Formula, Space group, Case, Method, Remark, Result
monoclinic HfO2, P2_1/c, "nitrogen–indium defect pair (N_O–In_Hf), ground-state configuration in each charge state", r2SCAN, the supercell may bias an open shell's anisotropy; not checked against measurements, "rate of change of the formation energy with equibiaxial tensile strain in (001), charge +3, Fermi level at the top of the valence band -58 meV/%; dE_f/dε (uniaxial stress ∥ [100], tensile ε > 0, q = +3, EF = E_VBM) -40 meV/%"
α-cristobalite SiO2(101) surface with 4.9 single silanol groups per nm², -, "Ni atom (in CHNiO2; bonded to 2 O and C, and to 2 O of the surface) of the adsorbed product of the step O-Ni(C5H5)* + HCOOH → O-Ni(O2CH)* + CpH (earlier: NiCp2 binds at O-H and loses Cp as CpH), surface concentration Γ = 0.61 nm⁻²", HSE06 ΔSCF on r2SCAN+rVV10 geometries, "its lab check passed, but had no case like this; its calibration, in a metal, may not carry over; the product may have lower forms; less sure, as electrons probably drifted into a level that the hole pulls down; about the mean of a spin-split line; functionals disagree widely; less sure for a transition metal in a compound", "EB(Ni 2p3/2) (adsorbate-free surface E_vac = 0, calibrated to one experimental line) 862.97 eV"
cubic BN (F-43m) with a 1.56% C fraction on the B sublattice (1.3×10²¹ cm⁻³), -, "periodic dopant array, charge state q = 0, cell fixed to the undoped r2SCAN lattice, local symmetry 3m, no SOC", r2SCAN, not checked against measurements, "dopant-induced VB edge shift (host-core reference) 0.051 eV; remaining spectral weight at the top of the valence band 85 %; proportion of the VBM wavefunction residing on C 0.6 %; valence-band-edge spin splitting ΔEv (minority − majority) 0.037 eV; energy shift of the bottom of the conduction band on doping, with the cores of the host atoms lined up 0.004 eV; spectral weight retained by the conduction band edge 93 %"
"Mo(110)-(2×1)-O (θ = 1/2, 3-fold hollow sites)", -, "surface Mo atom (bonded to O and 10 Mo, and to O of the adsorbate; 1.1 Å below the adsorbate-free surface's top heavy atom) beside reacted 2,2,6,6-tetramethyl-3,5-heptanedione (enol) (split into C11H19O2 (on Mo) and H (on O)), surface concentration Γ = 0.55 nm⁻²", r2SCAN+rVV10, other products may be lower, d(Mo–O) 2.09 Å; minimum bond distance r_min(Mo–Mo) 2.58 Å; longest Mo–Mo bond length 3.20 Å; surface–adsorbate Mo–O bond length 2.27 Å